Simulation summary

formula, symmetry, case, method, remark, result, measured
indium(III) nitride, P6₃/mmc, -, GGA-PBE, -, calculated density 7.939 g cm⁻³; mean nearest-neighbour distance 2.381 angstrom; unit cell dimension a 3.301 angstrom; unit cell dimension c 5.712 angstrom; smallest separation between any indium atom and another atom 2.381 angstrom, "InN (hexagonal, P63mc): density = 6.88 g/cm³ (298 K)"
ordered Sc₀.₅In₀.₅N, R-3m, -, GGA-PBEsol, -, average electron effective mass 0.70 m0, -
HgZnTe2, Pm, -, GGA-PBEsol, -, smallest separation between any mercury atom and another atom 2.730 angstrom, -
GeTiO₃, Amm2, -, LDA, -, E_f -2.60 eV/atom, -
ordered Hg₀.₅Cd₀.₅S₀.₅Te₀.₅, R3m, ε_biax = +0.75% in the (10-10) plane, GGA-PBEsol, -, ε⊥ (normal to the (10-10) plane) -0.864 %, -
CsRbSnBrI5, Imm2, -, PBE+D3(BJ), doubtful: it includes the strain energy of another functional's geometry, E_f -1.26 eV/atom, -
Mo₃ReS₈, Imm2, uniaxial strain ε = +2.4% along [100], PBE+D3(BJ), -, strain energy per atom 4.610 meV per atom; σ_uniaxial (tensile > 0) 3.446 GPa, -
Al₃P₂As, Imm2, uniaxial strain ε = +1% along [001], GGA-PBEsol, -, lowest ω_opt(Γ) (< 0 if imaginary) 105.5 cm^-1; average high-frequency dielectric constant 8.746, -